{"formula": "NaAg2Br2I", "sg": "P3m1, No. 156", "xc": "DFT (PBEsol)", "c13 [GPa]": 28.15, "c33 [GPa]": 42.44, "c44 [GPa]": 12.23}
{"formula": "K3Na2Br5", "sg": "I4/mmm, No. 139", "xc": "DFT (PBE)", "c13 [GPa]": 6.23, "c33 [GPa]": 32.62, "c44 [GPa]": 6.18}
{"formula": "Na2SnWO6", "sg": "R-3", "xc": "DFT (PBEsol)", "c13 [GPa]": 89.49, "c33 [GPa]": 231.1, "c44 [GPa]": 35.29}
{"formula": "MgCdZn2O4", "sg": "P3m1, No. 156", "xc": "DFT (PBEsol)", "c13 [GPa]": 98.73, "c33 [GPa]": 197.4, "c44 [GPa]": 24.84}